Simulation summary

With PET-OMat-S (machine-learned potential), we obtain for ordered HfRu2Sn0.25Ge0.75 [Pm-3m] a G_VRH of 102.0 GPa, a polycrystalline Young's modulus (Hill) of 262.4 GPa, an elastic stiffness coefficient c11 of 359.5 GPa, an elastic stiffness coefficient c12 of 127.4 GPa, an elastic stiffness coefficient c44 of 93.59 GPa and a polycrystalline Poisson's ratio ν (Hill average) of 0.286.
Calculations on Ga5NiMoTa [Pmm2] with SevenNet-l3i5 (machine-learned potential) yield a G_VRH of 37.42 GPa, a polycrystalline Young's modulus (Hill) of 103.9 GPa, a polycrystalline Poisson's ratio ν (Hill average) of 0.389, an aggregate compressional wave velocity V_P of 4.647 km/s, a polycrystalline transverse sound velocity of 1.985 km/s and a Debye temperature from elastic wave velocities of 271.1 K.
With PET-OMat-S (machine-learned potential), we obtain for Pt3Pd3Ge8 [Pm] (ordered Pm structure with 75% unlike-atom pairs) a G_VRH of 27.88 GPa, a polycrystalline Young's modulus (Hill) of 77.27 GPa, a ΔE relative to the P2/m ordered structure (100% unlike pairs) of -5.201 meV per atom, a polycrystalline Poisson's ratio ν (Hill average) of 0.386, an aggregate compressional wave velocity V_P of 3.929 km/s and a polycrystalline transverse sound velocity of 1.696 km/s.
With PBEsol, we obtain for BiTlSTe [R3m] a G_VRH of 21.23 GPa, a polycrystalline Young's modulus (Hill) of 53.85 GPa, an elastic stiffness coefficient c11 of 75.14 GPa, an elastic stiffness coefficient c12 of 22.56 GPa and an elastic stiffness coefficient c13 of 28.47 GPa.
Calculations on AuRh7 [Fm-3m] with GFN1-xTB (tight binding) yield a G_VRH of 52.49 GPa, a polycrystalline Young's modulus (Hill) of 143.6 GPa, an elastic stiffness coefficient c11 of 259.9 GPa, an elastic stiffness coefficient c12 of 142.2 GPa, an elastic stiffness coefficient c44 of 48.64 GPa and a polycrystalline Poisson's ratio ν (Hill average) of 0.368.
Calculations on In4Au4PdNi3Pt4 [I4mm] with PET-OMat-S (machine-learned potential) yield a G_VRH of 26.09 GPa, a polycrystalline Young's modulus (Hill) of 73.83 GPa, an elastic stiffness coefficient c11 of 155.7 GPa, an elastic stiffness coefficient c12 of 134.6 GPa, an elastic stiffness coefficient c13 of 142.7 GPa and an elastic stiffness coefficient c33 of 152.9 GPa.
With PET-OMat-S (machine-learned potential), we obtain for Zr2TiWN4 [C2/m] a G_VRH of 129.5 GPa, a polycrystalline Young's modulus (Hill) of 335.9 GPa, a polycrystalline Poisson's ratio ν (Hill average) of 0.296, an aggregate compressional wave velocity V_P of 7.090 km/s, a polycrystalline transverse sound velocity of 3.813 km/s and a Debye temperature from elastic wave velocities of 570.7 K.
Calculations on Sn6Cu3Pd2Co [P3m1] with MACE-MPA-0 (machine-learned potential) yield a G_VRH of 27.87 GPa, a polycrystalline Young's modulus (Hill) of 75.36 GPa, an elastic stiffness coefficient c11 of 111.9 GPa, an elastic stiffness coefficient c12 of 79.38 GPa, an elastic stiffness coefficient c13 of 60.62 GPa and an elastic stiffness coefficient c33 of 139.7 GPa.
Calculations on ZnHgCd4S6 [P3m1] (constrained to the Cd4HgZnSe6 lattice) with PET-OMAD-S (machine-learned potential) yield a G_VRH of 19.11 GPa, a polycrystalline Young's modulus (Hill) of 47.95 GPa, an elastic stiffness coefficient c11 of 57.61 GPa, an elastic stiffness coefficient c12 of 22.24 GPa, an elastic stiffness coefficient c13 of 16.21 GPa and an elastic stiffness coefficient c33 of 68.69 GPa.
With MACE-MPA-0 (machine-learned potential), we obtain for BiInLi2Cl6 [R-3] a G_VRH of 6.81 GPa, a polycrystalline Young's modulus (Hill) of 17.73 GPa, a polycrystalline Poisson's ratio ν (Hill average) of 0.301, an aggregate compressional wave velocity V_P of 2.800 km/s, a polycrystalline transverse sound velocity of 1.493 km/s and a Debye temperature from elastic wave velocities of 160.0 K.
Calculations on Li2GeTe3 [Imm2] with PET-OMat-S (machine-learned potential) yield a G_VRH of 7.15 GPa, a polycrystalline Young's modulus (Hill) of 19.38 GPa, a polycrystalline Poisson's ratio ν (Hill average) of 0.354, an aggregate compressional wave velocity V_P of 2.753 km/s, a polycrystalline transverse sound velocity of 1.308 km/s and a Debye temperature from elastic wave velocities of 139.4 K.
Calculations on Ru3AgCu4 [P2/m] with PET-OMat-S (machine-learned potential) yield a G_VRH of 68.83 GPa, a polycrystalline Young's modulus (Hill) of 182.6 GPa, a polycrystalline Poisson's ratio ν (Hill average) of 0.327, an aggregate compressional wave velocity V_P of 5.104 km/s, a polycrystalline transverse sound velocity of 2.590 km/s and a Debye temperature from elastic wave velocities of 363.3 K.
With PET-OMat-S (machine-learned potential), we obtain for AlHgZr2 [I4/mmm] a G_VRH of 32.43 GPa, a polycrystalline Young's modulus (Hill) of 87.74 GPa, an E − E(P4/mmm) of 31.17 meV per atom, a polycrystalline Poisson's ratio ν (Hill average) of 0.353, an aggregate compressional wave velocity V_P of 4.130 km/s and a polycrystalline transverse sound velocity of 1.970 km/s.
With MACE-MPA-0+D3(BJ) (machine-learned potential), we obtain for Al5N3As2 [C2] a G_VRH of 53.42 GPa, a polycrystalline Young's modulus (Hill) of 142.6 GPa, a polycrystalline Poisson's ratio ν (Hill average) of 0.335, a Vickers hardness predicted by an empirical model of 8.066 GPa, an aggregate compressional wave velocity V_P of 7.522 km/s and a polycrystalline transverse sound velocity of 3.751 km/s.
Calculations on MgCaPF [P4/nmm] with rev-vdW-DF2 yield a G_VRH of 30.48 GPa, a polycrystalline Young's modulus (Hill) of 77.95 GPa, an elastic stiffness coefficient c11 of 127.7 GPa, an elastic stiffness coefficient c12 of 22.16 GPa and an elastic stiffness coefficient c13 of 36.37 GPa.
Calculations on B3AlN3Sb [Pm] with PET-MAD-S 1.6 (machine-learned potential) yield a G_VRH of 31.37 GPa, a polycrystalline Young's modulus (Hill) of 80.47 GPa, a polycrystalline Poisson's ratio ν (Hill average) of 0.282, an aggregate compressional wave velocity V_P of 5.154 km/s, a polycrystalline transverse sound velocity of 2.837 km/s and a Debye temperature from elastic wave velocities of 412.5 K.
With PET-OMat-S+D3(BJ) (machine-learned potential), we obtain for BBr3 [P63/m] (pressurized to 8 GPa) a G_VRH of 19.61 GPa, a polycrystalline Young's modulus (Hill) of 51.75 GPa, an elastic stiffness coefficient c11 of 96.34 GPa, an elastic stiffness coefficient c12 of 29.57 GPa, an elastic stiffness coefficient c13 of 26.76 GPa and an elastic stiffness coefficient c33 of 74.94 GPa.
Calculations on HfS2 [P-3m1] (constrained to the PtS2 lattice) with BEEF-vdW (remark: doubtful: it relaxed to a cell whose proportions differ from the given one's by over 8%) yield a G_VRH of 27.53 GPa, a polycrystalline Young's modulus (Hill) of 67.83 GPa, an elastic stiffness coefficient c11 of 156.3 GPa, an elastic stiffness coefficient c12 of 33.41 GPa and an elastic stiffness coefficient c13 of 10.63 GPa.
With PET-OMat-S (machine-learned potential), we obtain for CoMoTiZr [P4mm] a G_VRH of 42.38 GPa, a polycrystalline Young's modulus (Hill) of 116.5 GPa, an elastic stiffness coefficient c11 of 228.9 GPa, an elastic stiffness coefficient c12 of 139.5 GPa, an elastic stiffness coefficient c13 of 98.92 GPa and an elastic stiffness coefficient c33 of 252.9 GPa.
With SevenNet-0 (machine-learned potential), we obtain for Ti2Co3Zn [P-3m1] a G_VRH of 43.78 GPa, a polycrystalline Young's modulus (Hill) of 121.8 GPa, an elastic stiffness coefficient c11 of 253.8 GPa, an elastic stiffness coefficient c12 of 157.6 GPa, an elastic stiffness coefficient c13 of 144.4 GPa and an elastic stiffness coefficient c33 of 280.1 GPa.
Calculations on NbTaSc [P3m1] with MACE-MPA-0 (machine-learned potential) yield a G_VRH of 42.93 GPa, a polycrystalline Young's modulus (Hill) of 114.8 GPa, an elastic stiffness coefficient c11 of 181.0 GPa, an elastic stiffness coefficient c12 of 104.2 GPa, an elastic stiffness coefficient c13 of 71.91 GPa and an elastic stiffness coefficient c33 of 200.7 GPa.
Calculations on Zn4LiBa5 [P4/mmm] with PET-MAD-S 1.6 (machine-learned potential) yield a G_VRH of 11.87 GPa, a polycrystalline Young's modulus (Hill) of 29.61 GPa, an elastic stiffness coefficient c11 of 34.62 GPa, an elastic stiffness coefficient c12 of 11.88 GPa, an elastic stiffness coefficient c13 of 13.34 GPa and an elastic stiffness coefficient c33 of 29.50 GPa.
With r2SCAN, we obtain for cubic Cu3N a G_VRH of 41.11 GPa, a polycrystalline Young's modulus (Hill) of 111.5 GPa, an elastic stiffness coefficient c11 of 268.2 GPa, an elastic stiffness coefficient c12 of 59.87 GPa and an elastic stiffness coefficient c44 of 19.48 GPa.
With MACE-MPA-0 (machine-learned potential), we obtain for PbHfN2O8 [P-3] a G_VRH of 33.18 GPa, a polycrystalline Young's modulus (Hill) of 84.59 GPa, an elastic stiffness coefficient c11 of 123.6 GPa, an elastic stiffness coefficient c12 of 33.19 GPa, an elastic stiffness coefficient c13 of 39.59 GPa and an elastic stiffness coefficient c33 of 94.20 GPa.